Calculated properties

* amorphous Si3N4 with 4.3 NH2 and 4.3 NH per nm², reaction [C4H10O3Si]H* + Hf(NMe2)4 → [C4H10O3Si]Hf(NMe2)3* + HNMe2 (Hf(NMe2)4 = tetrakis(dimethylamido)hafnium) at a full inhibitor layer of butyltrihydroxysilane (bound by Si(nBu)(OH)3 + NH2* → SiC4H11O3* + NH3; 3.4 per nm²), 1.16 nm² cell: optB88-vdW//r2SCAN+rVV10 (remark: not checked against measurements; its edge-sharing tetrahedra may be unusually reactive; one patch of a glass that a learned potential made; the slab has a lower form) ETS relative to the separated reactants -0.43 eV, activation energy Ea referenced to the adsorbed state 0.65 eV, ΔEr for forming the adsorbed products from the non-interacting reactants -1.36 eV, reaction energy between isolated reactants and isolated products -1.13 eV
* pristine W(110), reaction Hf(NMe2)4 → Hf(NMe2)3* + NMe2* (Hf(NMe2)4 = tetrakis(dimethylamido)hafnium) at a full inhibitor layer of (dimethylamino)trimethylsilane (bound by SiMe3(NMe2) → SiC5H14N* + ½ H2; 2.0 per nm²), 1.48 nm² of surface per supercell: rev-vdW-DF2//r2SCAN+rVV10 (remark: not checked against measurements; an unconfirmed saddle; other bonds change too; the inhibitors move aside, over an unknown barrier) ETS relative to the separated reactants 1.26 eV, activation energy Ea referenced to the adsorbed state 1.83 eV, shift of the transition-state energy by the inhibitor, inhibited less uninhibited surface, each at its best site 4.26 eV
* a-SiO2 with a surface OH coverage of 4.1 per nm², reaction [C2H3O2]* + Ru(EtCp)(NC4H4) → EtCp* + [C2H3O2]Ru(NC4H4) (Ru(EtCp)(NC4H4) = (ethylcyclopentadienyl)(pyrrolyl)ruthenium) at a full inhibitor layer of acetic acid (bound by AcOH + OH* → C2H3O2* + H2O; 3.4 per nm²), 1.45 nm² of surface per supercell: r2SCAN+rVV10 (remark: not checked against measurements; a higher saddle may lie on the way; from a constrained structure, not a true saddle; one patch of a glass that a learned potential made; the slab has a lower form) ETS relative to the separated reactants 1.97 eV, activation energy Ea referenced to the adsorbed state 2.73 eV
* pristine Ru(0001), reaction Ru(dmbd)(CO)3 → Ru(dmbd)(CO)2* + CO* (Ru(dmbd)(CO)3 = tricarbonyl(2,3-dimethylbutadiene)ruthenium) at a full inhibitor layer of pyridine (bound by pyridine → pyridine*; 2.5 per nm²), 1.57 nm² of surface per supercell: optB88-vdW//r2SCAN+rVV10 (remark: not checked against measurements; other bonds change too; the inhibitors move aside, over an unknown barrier; the top may be a constrained point on the way into the layer) ETS relative to the separated reactants 0.59 eV
* clean (100)-oriented TiN surface, reaction RuO4 → RuO3* + O* at a full inhibitor layer of trimethoxy(phenyl)silane (bound by SiPh(OMe)3 → SiC8H11O2* + CH3O*; 1.1 per nm²), less one molecule per cell,, 1.78 nm² of surface per supercell: rev-vdW-DF2//r2SCAN+rVV10 (remark: not checked against measurements; an unconfirmed saddle; other bonds change too) ETS relative to the separated reactants -6.05 eV, shift of the transition-state energy by the inhibitor, inhibited less uninhibited surface, each at its best site -0.43 eV
* a-Al2O3 with a surface OH coverage of 7.2 per nm², reaction WF6 → WF5* + F* at a full inhibitor layer of aniline (bound by aniline + OH* → C6H6N* + H2O; 4.5 per nm²), 1.11 nm² of surface per supercell: rev-vdW-DF2//r2SCAN+rVV10 (remark: not checked against measurements; a higher saddle may lie on the way; one patch of a glass that a learned potential made; the slab has a lower form) ETS relative to the separated reactants 2.37 eV, activation energy Ea referenced to the adsorbed state 2.63 eV, shift of the transition-state energy by the inhibitor, inhibited less uninhibited surface, each at its best site 3.46 eV
* amorphous HfO2 with 6.7 OH per nm², reaction O-[C3H9Si]* + Hf(NMe2)4 → O-Hf(NMe2)3* + [C3H9Si]NMe2 (Hf(NMe2)4 = tetrakis(dimethylamido)hafnium) at a full inhibitor layer of (diethylamino)trimethylsilane (bound by SiMe3(NEt2) + H* → SiC3H9* + C4H11N; 2.5 per nm²), 1.19 nm² cell: rev-vdW-DF2//r2SCAN+rVV10 (remark: not checked against measurements; an unconfirmed saddle; one patch of a glass that a learned potential made; other bonds change too) ETS relative to the separated reactants 1.05 eV, activation energy Ea referenced to the adsorbed state 1.77 eV
* pristine Mo(110), reaction Hf(NMe2)4 → C8H23HfN4* + H* (by C-H scission; Hf(NMe2)4 = tetrakis(dimethylamido)hafnium) at a full inhibitor layer of butanal (bound by butanal → C4H7O* + ½ H2; 5.9 per nm²), 1.54 nm² of surface per supercell: r2SCAN+rVV10 (remark: not checked against measurements; a higher saddle may lie on the way) ETS relative to the separated reactants 2.41 eV, activation energy Ea referenced to the adsorbed state 3.02 eV, shift of the transition-state energy by the inhibitor, inhibited less uninhibited surface, each at its best site 5.66 eV